Relaxed structures from a DFT study of these cases:
- (cyclopentadienyl)trimethoxohafnium adsorbed on bare cubic TaN(100), distorted
- the reaction HfCp(OMe)3 → C8H13HfO3* + H* (by C-H scission, with the H going to the surface's N; HfCp(OMe)3 = (cyclopentadienyl)trimethoxohafnium) on bare cubic TaN(100), distorted
- the reaction HfCp(OMe)3 → C8H13HfO3* + H* (by C-H scission, on the surface's metal atoms; HfCp(OMe)3 = (cyclopentadienyl)trimethoxohafnium) on bare cubic TaN(100), distorted
- the reaction HfCp(OMe)3 → Hf(C5H5)(OMe)2* + OMe* (HfCp(OMe)3 = (cyclopentadienyl)trimethoxohafnium) on bare cubic TaN(100), distorted

They can include metastable forms and reference structures, such as a clean host or a free molecule. Learned potentials proposed many of the starting structures, and made any amorphous part.

A slab (C8H14HfN48O3Ta48), relaxed in r2SCAN+rVV10 with the first 32 atoms held:
122
Lattice="12.4087 0 0 0 12.4087 0 0 0 27.5" pbc="T T F"
N 0 0 6
N 3.102 0 6
N 6.204 0 6
N 9.306 0 6
Ta 1.551 1.551 6
Ta 4.653 1.551 6
Ta 7.755 1.551 6
Ta 10.858 1.551 6
N 0 3.102 6
N 3.102 3.102 6
N 6.204 3.102 6
N 9.306 3.102 6
Ta 1.551 4.653 6
Ta 4.653 4.653 6
Ta 7.755 4.653 6
Ta 10.858 4.653 6
N 0 6.204 6
N 3.102 6.204 6
N 6.204 6.204 6
N 9.306 6.204 6
Ta 1.551 7.755 6
Ta 4.653 7.755 6
Ta 7.755 7.755 6
Ta 10.858 7.755 6
N 0 9.306 6
N 3.102 9.306 6
N 6.204 9.306 6
N 9.306 9.306 6
Ta 1.551 10.858 6
Ta 4.653 10.858 6
Ta 7.755 10.858 6
Ta 10.858 10.858 6
N 7.755 4.475 8.045
Ta 2.904 0.002 8.135
Ta 9.106 0.014 8.11
N 4.57 1.406 8.107
N 10.815 1.372 8.107
N 7.77 1.746 8.148
N 1.566 1.753 8.132
N 1.53 4.482 8.143
N 4.718 4.847 8.052
N 10.799 4.832 8.109
Ta 2.973 6.164 8.126
N 4.654 7.569 8.087
N 10.797 7.586 8.1
N 1.59 7.901 8.144
N 7.766 7.97 8.065
N 1.564 10.654 8.127
N 7.766 10.685 8.131
N 4.59 11.036 8.102
N 10.818 11.038 8.111
Ta 0.088 0.001 8.217
Ta 6.275 0.017 8.205
Ta 6.07 3.126 8.235
Ta 9.478 3.108 8.158
Ta 12.261 3.113 8.202
Ta 3.268 3.161 8.167
Ta 0.069 6.205 8.207
Ta 9.097 6.212 8.184
Ta 3.289 9.284 8.154
Ta 6.053 9.304 8.226
Ta 9.487 9.312 8.156
Ta 12.271 9.291 8.193
Ta 6.38 6.227 8.287
Ta 1.434 1.472 10.229
Ta 4.758 1.473 10.223
Ta 7.606 1.455 10.249
Ta 10.94 1.527 10.21
Ta 10.951 4.727 10.224
Ta 1.374 4.756 10.242
Ta 1.387 7.638 10.247
Ta 10.963 7.67 10.214
Ta 10.962 10.895 10.211
Ta 1.443 10.951 10.22
Ta 4.746 10.962 10.212
Ta 7.607 10.995 10.236
Ta 4.599 4.566 10.256
N 3.046 6.213 10.334
Ta 7.73 7.748 10.282
Ta 4.713 7.839 10.311
N 3.095 9.335 10.34
N 9.329 9.329 10.313
N 3.073 0.01 10.431
N 9.279 0.008 10.394
N 3.057 3.061 10.354
N 9.313 3.11 10.353
Ta 7.718 4.707 10.368
N 9.335 6.197 10.44
N 6.236 3.079 10.531
N 6.119 6.197 10.506
N 6.244 9.381 10.52
N 0.01 3.1 10.587
N 0.025 9.305 10.559
N 12.362 0.006 10.794
N 6.176 0.01 10.969
N 12.372 6.203 10.97
O 4.61 4.766 12.353
O 4.816 7.598 12.395
O 7.631 7.668 12.394
H 2.707 4.044 12.687
Hf 6.365 5.981 12.716
H 8.023 9.64 12.875
C 3.437 4.723 13.144
H 9.392 8.528 13.061
H 3.678 9.162 13.118
H 2.996 5.721 13.233
C 8.307 8.625 13.183
H 5.44 9.393 13.233
C 4.63 8.657 13.315
H 8.423 3.71 13.618
H 3.67 4.338 14.14
C 7.77 4.422 14.095
H 8.052 8.498 14.235
H 5.857 3.303 14.279
H 9.068 6.21 14.337
H 4.614 8.264 14.337
C 6.427 4.197 14.486
C 8.117 5.731 14.512
C 5.947 5.361 15.128
C 6.995 6.308 15.146
H 4.964 5.506 15.55
H 6.938 7.293 15.586

A slab (C8H14HfN48O3Ta48), relaxed in r2SCAN+rVV10 with the first 32 atoms held:
122
Lattice="12.4087 0 0 0 12.4087 0 0 0 27.5" pbc="T T F"
N 0 0 6
N 3.102 0 6
N 6.204 0 6
N 9.306 0 6
Ta 1.551 1.551 6
Ta 4.653 1.551 6
Ta 7.755 1.551 6
Ta 10.858 1.551 6
N 0 3.102 6
N 3.102 3.102 6
N 6.204 3.102 6
N 9.306 3.102 6
Ta 1.551 4.653 6
Ta 4.653 4.653 6
Ta 7.755 4.653 6
Ta 10.858 4.653 6
N 0 6.204 6
N 3.102 6.204 6
N 6.204 6.204 6
N 9.306 6.204 6
Ta 1.551 7.755 6
Ta 4.653 7.755 6
Ta 7.755 7.755 6
Ta 10.858 7.755 6
N 0 9.306 6
N 3.102 9.306 6
N 6.204 9.306 6
N 9.306 9.306 6
Ta 1.551 10.858 6
Ta 4.653 10.858 6
Ta 7.755 10.858 6
Ta 10.858 10.858 6
Ta 9.152 0.001 8.109
N 4.586 1.366 8.1
N 10.836 1.391 8.144
N 1.6 1.744 8.101
N 7.781 1.729 8.137
Ta 9.462 3.135 8.117
N 1.608 4.485 8.11
N 7.752 4.489 8.071
N 4.674 4.848 8.091
N 10.876 4.835 8.136
Ta 9.167 6.2 8.139
N 4.698 7.541 8.055
N 10.87 7.577 8.131
N 1.592 7.931 8.098
N 7.749 7.908 8.093
Ta 9.449 9.278 8.126
N 1.602 10.662 8.107
N 7.772 10.681 8.143
N 4.582 11.028 8.1
N 10.832 11.022 8.144
Ta 0.14 0 8.183
Ta 6.285 0.001 8.209
Ta 3.317 3.131 8.152
Ta 6.062 3.113 8.216
Ta 12.333 3.109 8.224
Ta 0.167 6.206 8.189
Ta 2.949 6.208 8.165
Ta 3.313 9.256 8.179
Ta 6.058 9.285 8.218
Ta 12.323 9.307 8.225
Ta 2.874 12.407 8.157
Ta 6.375 6.193 8.349
Ta 7.615 1.442 10.239
Ta 4.769 1.46 10.218
Ta 1.443 1.64 10.221
Ta 10.992 1.669 10.241
Ta 1.434 4.582 10.227
Ta 11.005 4.553 10.229
Ta 1.428 7.823 10.216
Ta 10.986 7.851 10.229
Ta 10.978 10.745 10.237
Ta 1.435 10.78 10.22
Ta 4.775 10.977 10.217
Ta 7.624 10.998 10.237
N 9.299 0.006 10.343
N 9.33 3.092 10.343
Ta 4.696 4.563 10.315
Ta 7.755 4.726 10.295
N 3.057 6.201 10.332
N 9.394 6.209 10.339
Ta 7.711 7.694 10.341
Ta 4.649 7.857 10.26
N 3.06 0.003 10.364
N 3.128 3.075 10.427
N 9.322 9.317 10.368
N 3.101 9.372 10.401
N 12.372 0.002 10.535
N 6.24 3.065 10.524
N 6.085 6.215 10.55
N 6.252 9.36 10.5
N 12.403 6.204 10.559
N 0.025 3.101 10.936
N 0.018 9.306 10.906
N 6.189 0.007 10.969
O 7.712 4.828 12.389
O 7.557 7.516 12.426
O 4.723 7.733 12.384
H 9.601 4.07 12.721
Hf 5.945 6.003 12.732
H 4.609 9.726 12.926
H 3.091 8.817 13.054
H 8.824 8.993 13.121
C 8.892 4.775 13.17
H 9.355 5.765 13.23
C 4.175 8.753 13.196
H 7.092 9.386 13.204
C 7.83 8.582 13.319
H 3.86 3.788 13.669
C 4.53 4.489 14.14
H 8.657 4.417 14.175
H 4.392 8.566 14.247
H 6.419 3.33 14.329
H 7.796 8.215 14.35
H 3.276 6.314 14.356
C 5.869 4.237 14.529
C 4.216 5.814 14.534
C 6.375 5.397 15.158
C 5.355 6.372 15.161
H 7.363 5.524 15.573
H 5.435 7.358 15.594

A slab (C8H14HfN48O3Ta48), relaxed in r2SCAN+rVV10 with the first 32 atoms held:
122
Lattice="12.4087 0 0 0 12.4087 0 0 0 27.5" pbc="T T F"
N 0 0 6
N 3.102 0 6
N 6.204 0 6
N 9.306 0 6
Ta 1.551 1.551 6
Ta 4.653 1.551 6
Ta 7.755 1.551 6
Ta 10.858 1.551 6
N 0 3.102 6
N 3.102 3.102 6
N 6.204 3.102 6
N 9.306 3.102 6
Ta 1.551 4.653 6
Ta 4.653 4.653 6
Ta 7.755 4.653 6
Ta 10.858 4.653 6
N 0 6.204 6
N 3.102 6.204 6
N 6.204 6.204 6
N 9.306 6.204 6
Ta 1.551 7.755 6
Ta 4.653 7.755 6
Ta 7.755 7.755 6
Ta 10.858 7.755 6
N 0 9.306 6
N 3.102 9.306 6
N 6.204 9.306 6
N 9.306 9.306 6
Ta 1.551 10.858 6
Ta 4.653 10.858 6
Ta 7.755 10.858 6
Ta 10.858 10.858 6
N 4.635 1.361 8.114
N 10.856 1.371 8.147
N 1.617 1.715 8.111
N 7.774 1.745 8.142
Ta 3.322 3.103 8.138
Ta 9.471 3.104 8.108
N 1.618 4.463 8.103
N 7.803 4.537 8.135
N 4.605 4.85 8.102
N 10.851 4.836 8.124
Ta 2.894 6.223 8.143
Ta 9.192 6.297 8.128
N 4.615 7.587 8.115
N 10.93 7.595 8.075
N 7.673 7.909 8.137
N 1.561 7.966 8.11
Ta 3.299 9.326 8.144
N 1.549 10.652 8.095
N 7.757 10.691 8.106
N 10.826 10.974 8.108
N 4.647 11.075 8.094
Ta 2.907 12.378 8.15
Ta 9.163 12.405 8.119
Ta 6.077 3.125 8.208
Ta 12.333 3.093 8.215
Ta 0.168 6.206 8.201
Ta 9.407 9.226 8.17
Ta 6.035 9.32 8.189
Ta 0.132 12.386 8.208
Ta 6.343 0.007 8.262
Ta 6.295 6.222 8.269
Ta 12.261 9.307 8.305
Ta 7.669 1.475 10.225
Ta 1.43 1.632 10.225
Ta 4.726 1.571 10.203
Ta 10.985 1.67 10.246
Ta 1.446 4.548 10.22
Ta 10.993 4.516 10.221
Ta 4.754 4.703 10.219
Ta 7.646 4.77 10.243
Ta 4.765 7.664 10.223
Ta 1.475 7.768 10.205
Ta 1.505 10.898 10.194
Ta 4.708 10.899 10.186
N 9.317 0.042 10.33
N 9.333 6.17 10.323
Ta 10.957 7.795 10.305
Ta 7.633 10.998 10.305
N 3.065 0.039 10.406
N 3.134 3.111 10.4
N 9.32 3.104 10.351
N 3.069 6.19 10.377
Ta 7.641 7.647 10.383
N 3.146 9.306 10.369
N 6.177 9.311 10.449
N 9.228 9.314 10.382
Ta 10.959 10.772 10.351
N 0.003 6.166 10.512
N 12.377 0.005 10.57
N 6.249 3.115 10.572
N 6.101 0.064 10.695
N 0.131 9.334 10.654
N 6.129 6.15 10.894
N 0.025 3.1 10.952
O 10.704 7.795 12.384
O 7.965 7.957 12.416
O 7.774 10.776 12.383
Hf 9.537 9.568 12.632
H 11.433 5.923 12.845
H 5.783 10.579 12.909
H 9.671 6.128 13.054
C 10.646 6.613 13.164
H 11.768 11.795 13.22
H 6.102 8.075 13.328
C 6.705 11.063 13.263
H 6.528 12.141 13.309
H 6.937 6.521 13.496
C 7.085 7.605 13.466
C 11.123 11.133 13.777
H 12.356 9.294 14.011
H 9.285 12.356 14.075
H 10.811 6.859 14.215
C 11.457 9.84 14.256
H 6.922 10.681 14.26
C 9.834 11.448 14.279
H 7.502 7.94 14.422
C 10.383 9.363 15.036
C 9.378 10.355 15.049
H 10.336 8.42 15.558
H 8.452 10.297 15.6

A slab (C8H14HfN48O3Ta48), relaxed in r2SCAN+rVV10 with the first 32 atoms held:
122
Lattice="12.4087 0 0 0 12.4087 0 0 0 27.5" pbc="T T F"
N 0 0 6
N 3.102 0 6
N 6.204 0 6
N 9.306 0 6
Ta 1.551 1.551 6
Ta 4.653 1.551 6
Ta 7.755 1.551 6
Ta 10.858 1.551 6
N 0 3.102 6
N 3.102 3.102 6
N 6.204 3.102 6
N 9.306 3.102 6
Ta 1.551 4.653 6
Ta 4.653 4.653 6
Ta 7.755 4.653 6
Ta 10.858 4.653 6
N 0 6.204 6
N 3.102 6.204 6
N 6.204 6.204 6
N 9.306 6.204 6
Ta 1.551 7.755 6
Ta 4.653 7.755 6
Ta 7.755 7.755 6
Ta 10.858 7.755 6
N 0 9.306 6
N 3.102 9.306 6
N 6.204 9.306 6
N 9.306 9.306 6
Ta 1.551 10.858 6
Ta 4.653 10.858 6
Ta 7.755 10.858 6
Ta 10.858 10.858 6
N 4.656 1.367 8.044
N 10.878 1.379 8.144
N 1.611 1.728 8.108
N 7.697 1.739 8.054
Ta 9.436 3.063 8.125
N 1.614 4.48 8.099
N 7.756 4.464 8.087
N 10.821 4.799 8.144
N 4.639 4.863 8.072
N 4.643 7.577 8.127
N 10.844 7.553 8.131
N 1.594 7.932 8.111
N 7.816 7.929 8.102
Ta 3.302 9.316 8.113
Ta 9.503 9.307 8.13
N 1.597 10.679 8.107
N 7.834 10.709 8.107
N 4.64 11.05 8.145
N 10.848 11.054 8.131
Ta 0.151 0.008 8.201
Ta 2.93 0.004 8.16
Ta 6.339 0.022 8.241
Ta 9.144 0.052 8.166
Ta 3.316 3.103 8.173
Ta 12.34 3.101 8.208
Ta 0.139 6.189 8.192
Ta 2.917 6.208 8.158
Ta 6.352 6.196 8.228
Ta 9.122 6.179 8.159
Ta 6.133 9.32 8.204
Ta 12.328 9.305 8.218
Ta 6.031 3.119 8.287
Ta 1.456 1.622 10.222
Ta 11.038 1.652 10.242
Ta 11.026 4.532 10.246
Ta 1.447 4.565 10.214
Ta 1.441 7.808 10.216
Ta 7.66 7.85 10.214
Ta 10.97 7.848 10.225
Ta 4.795 7.891 10.23
Ta 1.463 10.812 10.215
Ta 4.797 10.765 10.247
Ta 7.65 10.781 10.222
Ta 10.976 10.767 10.231
N 3.096 0.006 10.347
Ta 7.807 1.446 10.258
N 9.366 3.105 10.336
Ta 4.695 4.65 10.29
Ta 7.7 4.736 10.307
N 3.079 6.219 10.309
N 9.316 6.23 10.344
Ta 4.694 1.61 10.369
N 3.077 3.092 10.42
N 3.128 9.311 10.405
N 9.333 9.31 10.425
N 9.355 12.36 10.355
N 6.307 3.088 10.505
N 6.163 6.28 10.524
N 6.167 12.381 10.538
N 12.387 6.202 10.554
N 12.398 12.399 10.576
N 0.037 9.309 10.833
N 0.039 3.098 10.971
N 6.231 9.313 10.957
O 7.796 1.633 12.359
O 7.583 4.485 12.393
O 4.768 4.557 12.386
H 9.67 0.846 12.711
Hf 6.057 2.869 12.714
H 3.82 6.358 12.714
C 8.968 1.565 13.149
H 9.452 2.547 13.208
H 9.301 5.297 13.217
C 4.538 5.692 13.203
H 7.882 6.36 13.231
C 8.212 5.318 13.344
H 5.469 6.242 13.376
H 3.975 0.63 13.639
C 4.633 1.342 14.109
H 8.723 1.224 14.157
H 4.12 5.38 14.162
H 6.535 0.208 14.316
H 3.353 3.148 14.313
H 7.966 4.984 14.357
C 5.973 1.11 14.508
C 4.296 2.659 14.508
C 6.461 2.28 15.135
C 5.421 3.237 15.137
H 7.443 2.42 15.56
H 5.484 4.23 15.555

A slab (C8H14HfN48O3Ta48), relaxed in r2SCAN+rVV10 with the first 32 atoms held:
122
Lattice="12.4087 0 0 0 12.4087 0 0 0 27.5" pbc="T T F"
N 0 0 6
N 3.102 0 6
N 6.204 0 6
N 9.306 0 6
Ta 1.551 1.551 6
Ta 4.653 1.551 6
Ta 7.755 1.551 6
Ta 10.858 1.551 6
N 0 3.102 6
N 3.102 3.102 6
N 6.204 3.102 6
N 9.306 3.102 6
Ta 1.551 4.653 6
Ta 4.653 4.653 6
Ta 7.755 4.653 6
Ta 10.858 4.653 6
N 0 6.204 6
N 3.102 6.204 6
N 6.204 6.204 6
N 9.306 6.204 6
Ta 1.551 7.755 6
Ta 4.653 7.755 6
Ta 7.755 7.755 6
Ta 10.858 7.755 6
N 0 9.306 6
N 3.102 9.306 6
N 6.204 9.306 6
N 9.306 9.306 6
Ta 1.551 10.858 6
Ta 4.653 10.858 6
Ta 7.755 10.858 6
Ta 10.858 10.858 6
N 4.636 1.363 8.115
N 1.61 1.713 8.113
N 7.774 1.745 8.142
Ta 3.32 3.103 8.135
Ta 9.474 3.103 8.107
N 1.62 4.458 8.105
N 7.812 4.55 8.135
N 4.605 4.848 8.104
N 10.849 4.84 8.123
Ta 2.894 6.222 8.143
Ta 9.208 6.321 8.134
N 4.622 7.579 8.114
N 10.954 7.604 8.07
N 7.65 7.901 8.127
N 1.56 7.964 8.109
Ta 3.301 9.318 8.143
N 1.56 10.651 8.097
N 7.758 10.684 8.107
N 10.816 10.957 8.109
N 4.637 11.077 8.096
Ta 2.901 12.38 8.148
Ta 9.16 12.401 8.116
N 10.855 1.365 8.151
Ta 6.079 3.127 8.21
Ta 12.331 3.092 8.213
Ta 0.174 6.203 8.197
Ta 9.392 9.202 8.176
Ta 6.027 9.322 8.19
Ta 0.128 12.379 8.206
Ta 6.341 0.003 8.26
Ta 6.294 6.217 8.282
Ta 12.271 9.31 8.313
Ta 7.667 1.471 10.223
Ta 1.428 1.631 10.226
Ta 4.725 1.569 10.203
Ta 10.985 1.67 10.247
Ta 1.445 4.544 10.221
Ta 10.994 4.516 10.22
Ta 4.754 4.691 10.218
Ta 7.656 4.764 10.24
Ta 4.756 7.674 10.219
Ta 1.475 7.767 10.205
Ta 1.497 10.893 10.196
Ta 4.707 10.896 10.187
N 9.314 0.038 10.329
N 9.341 6.161 10.329
Ta 10.952 7.793 10.305
Ta 7.629 10.996 10.306
N 3.063 0.037 10.399
N 3.134 3.107 10.401
N 9.32 3.103 10.352
N 3.069 6.186 10.375
Ta 7.649 7.648 10.375
N 3.144 9.306 10.371
N 9.225 9.318 10.386
Ta 10.956 10.77 10.353
N 0.005 6.167 10.508
N 6.177 9.308 10.452
N 12.373 0.004 10.57
N 6.252 3.113 10.574
N 6.098 0.061 10.691
N 0.126 9.331 10.661
N 6.129 6.153 10.858
N 0.023 3.099 10.954
O 10.7 7.792 12.384
O 7.962 7.951 12.413
O 7.771 10.776 12.385
Hf 9.532 9.564 12.635
H 11.415 5.91 12.829
H 5.778 10.631 12.92
H 9.659 6.136 13.069
C 10.642 6.609 13.162
H 11.755 11.796 13.236
H 6.087 8.116 13.291
C 6.714 11.093 13.268
H 6.562 12.175 13.31
C 7.056 7.622 13.448
H 6.882 6.542 13.476
C 11.114 11.128 13.789
H 12.354 9.293 14.014
H 9.271 12.341 14.09
H 10.829 6.85 14.21
C 11.452 9.834 14.261
H 6.926 10.711 14.266
C 9.822 11.434 14.29
H 7.462 7.948 14.411
C 10.379 9.349 15.037
C 9.368 10.335 15.054
H 10.335 8.402 15.553
H 8.442 10.27 15.603

A slab (C8H14HfN48O3Ta48), relaxed in r2SCAN+rVV10 with the first 32 atoms held:
122
Lattice="12.4087 0 0 0 12.4087 0 0 0 27.5" pbc="T T F"
N 0 0 6
N 3.102 0 6
N 6.204 0 6
N 9.306 0 6
Ta 1.551 1.551 6
Ta 4.653 1.551 6
Ta 7.755 1.551 6
Ta 10.858 1.551 6
N 0 3.102 6
N 3.102 3.102 6
N 6.204 3.102 6
N 9.306 3.102 6
Ta 1.551 4.653 6
Ta 4.653 4.653 6
Ta 7.755 4.653 6
Ta 10.858 4.653 6
N 0 6.204 6
N 3.102 6.204 6
N 6.204 6.204 6
N 9.306 6.204 6
Ta 1.551 7.755 6
Ta 4.653 7.755 6
Ta 7.755 7.755 6
Ta 10.858 7.755 6
N 0 9.306 6
N 3.102 9.306 6
N 6.204 9.306 6
N 9.306 9.306 6
Ta 1.551 10.858 6
Ta 4.653 10.858 6
Ta 7.755 10.858 6
Ta 10.858 10.858 6
N 10.907 1.324 8.107
N 4.725 1.352 8.124
N 1.423 1.731 8.08
N 7.637 1.714 8.104
N 1.455 4.469 8.098
N 7.671 4.521 8.067
N 10.889 4.851 8.135
N 10.88 7.534 8.147
N 4.687 7.554 8.083
N 1.692 7.918 8.095
N 7.784 7.91 8.059
Ta 9.531 9.246 8.11
N 7.893 10.637 8.088
N 1.704 10.683 8.104
N 10.818 11.018 8.143
N 4.588 11.087 8.094
Ta 0.178 12.35 8.147
Ta 9.154 0.018 8.16
Ta 2.939 0.066 8.176
Ta 3.165 3.111 8.169
Ta 5.99 3.14 8.156
Ta 9.35 3.116 8.182
Ta 12.182 3.099 8.18
N 4.695 4.85 8.169
Ta 2.977 6.149 8.162
Ta 0.189 6.241 8.157
Ta 9.146 6.182 8.222
Ta 3.364 9.292 8.18
Ta 6.128 9.307 8.18
Ta 12.384 9.289 8.182
Ta 6.362 12.338 8.16
Ta 6.376 6.251 8.413
Ta 1.638 1.593 10.195
Ta 4.533 1.649 10.216
Ta 7.885 1.632 10.195
Ta 10.794 1.568 10.19
Ta 1.623 4.535 10.203
Ta 10.778 4.555 10.23
Ta 1.434 7.846 10.21
Ta 11.025 7.842 10.225
Ta 1.44 10.745 10.208
Ta 11.018 10.716 10.234
Ta 4.722 10.809 10.178
Ta 7.692 10.93 10.164
N 3.087 6.276 10.332
Ta 7.738 7.833 10.32
Ta 4.733 7.865 10.334
N 12.393 0.015 10.418
N 6.195 0.095 10.402
N 6.172 3.092 10.402
Ta 4.431 4.507 10.364
Ta 7.952 4.464 10.45
N 0.005 6.127 10.413
N 9.39 6.251 10.439
N 3.11 9.326 10.417
N 9.368 9.318 10.355
N 3.111 12.347 10.421
N 9.345 12.34 10.439
N 12.395 3.067 10.46
N 6.21 6.086 10.528
N 6.27 9.423 10.58
N 2.998 2.991 10.924
N 0.037 9.293 10.978
N 9.479 2.942 11.166
H 9.5 2.939 12.193
O 4.476 4.983 12.415
O 7.553 7.847 12.421
O 4.757 7.737 12.479
Hf 6.247 6.19 12.596
C 7.853 4.516 12.678
H 2.723 5.885 13.024
H 8.038 9.758 13.025
H 6.114 3.185 13.116
H 3.594 9.324 13.099
H 2.808 4.109 13.244
H 9.246 6.161 13.238
H 9.335 8.56 13.201
H 5.354 9.595 13.186
C 3.373 5.044 13.295
C 8.252 8.713 13.286
C 4.556 8.855 13.327
C 6.791 3.951 13.464
C 8.427 5.518 13.529
H 3.725 5.191 14.323
H 7.943 8.537 14.319
H 4.553 8.533 14.374
C 6.665 4.647 14.685
C 7.689 5.626 14.728
H 5.95 4.444 15.471
H 7.892 6.294 15.555

A slab (C8H14HfN48O3Ta48), relaxed in r2SCAN+rVV10 with the first 32 atoms held:
122
Lattice="12.4087 0 0 0 12.4087 0 0 0 27.5" pbc="T T F"
N 0 0 6
N 3.102 0 6
N 6.204 0 6
N 9.306 0 6
Ta 1.551 1.551 6
Ta 4.653 1.551 6
Ta 7.755 1.551 6
Ta 10.858 1.551 6
N 0 3.102 6
N 3.102 3.102 6
N 6.204 3.102 6
N 9.306 3.102 6
Ta 1.551 4.653 6
Ta 4.653 4.653 6
Ta 7.755 4.653 6
Ta 10.858 4.653 6
N 0 6.204 6
N 3.102 6.204 6
N 6.204 6.204 6
N 9.306 6.204 6
Ta 1.551 7.755 6
Ta 4.653 7.755 6
Ta 7.755 7.755 6
Ta 10.858 7.755 6
N 0 9.306 6
N 3.102 9.306 6
N 6.204 9.306 6
N 9.306 9.306 6
Ta 1.551 10.858 6
Ta 4.653 10.858 6
Ta 7.755 10.858 6
Ta 10.858 10.858 6
Ta 9.155 0.012 8.108
N 4.59 1.381 8.103
N 10.85 1.367 8.145
N 1.585 1.738 8.102
Ta 3.288 3.123 8.143
Ta 9.455 3.094 8.114
N 1.563 4.465 8.105
N 7.77 4.49 8.127
N 4.661 4.849 8.102
N 10.852 4.823 8.139
Ta 2.919 6.164 8.145
Ta 9.164 6.227 8.113
N 4.637 7.542 8.107
N 10.873 7.595 8.145
N 1.617 7.92 8.075
N 7.742 7.917 8.131
Ta 9.449 9.275 8.124
N 1.611 10.665 8.082
N 7.753 10.694 8.118
N 4.598 11.044 8.102
Ta 2.888 0.012 8.156
Ta 6.282 0.018 8.217
N 7.76 1.733 8.153
Ta 6.058 3.104 8.209
Ta 12.311 3.096 8.236
Ta 0.145 6.219 8.21
Ta 3.324 9.286 8.152
Ta 6.056 9.293 8.194
Ta 12.314 9.301 8.249
N 10.835 10.999 8.164
Ta 0.132 12.385 8.203
Ta 6.348 6.225 8.297
Ta 4.771 1.49 10.222
Ta 7.621 1.455 10.248
Ta 1.448 1.625 10.224
Ta 10.991 1.661 10.243
Ta 10.995 4.521 10.235
Ta 1.447 4.57 10.221
Ta 4.722 4.646 10.203
Ta 7.657 4.759 10.222
Ta 1.481 7.797 10.193
Ta 4.744 7.763 10.207
Ta 1.472 10.799 10.199
Ta 4.764 10.979 10.215
Ta 7.607 10.997 10.215
N 9.296 0 10.315
N 9.339 6.204 10.306
Ta 10.966 7.822 10.345
N 9.271 9.314 10.295
N 3.065 0.011 10.37
N 3.142 3.088 10.415
N 9.317 3.099 10.357
N 3.066 6.199 10.354
Ta 7.67 7.677 10.443
N 3.151 9.325 10.388
Ta 10.951 10.759 10.356
N 12.395 0.01 10.541
N 0.002 6.174 10.538
N 6.207 9.349 10.495
N 6.245 3.109 10.582
N 6.096 6.167 10.707
N 6.179 0.021 10.949
N 0.032 3.094 10.916
N 0.253 9.297 11.116
O 7.759 7.806 12.391
O 10.803 7.679 12.547
O 10.66 10.815 12.536
H 9.392 6.236 12.936
Hf 11.921 9.293 12.971
H 8.639 10.708 12.967
H 9.344 12.351 12.957
H 11.102 5.699 13.057
H 5.901 8.321 13.137
C 9.52 11.309 13.23
C 10.395 6.513 13.258
H 6.378 6.627 13.387
C 6.758 7.657 13.351
H 2.481 8.246 13.438
H 2.156 10.901 13.668
C 1.72 8.741 14.025
C 1.545 10.145 14.141
H 10.388 6.728 14.329
H 7.147 7.924 14.341
H 9.689 11.233 14.308
C 0.723 8.111 14.811
H 0.587 7.045 14.922
C 0.442 10.378 15.006
H 0.06 11.346 15.294
C 12.349 9.121 15.426
H 11.513 8.961 16.093
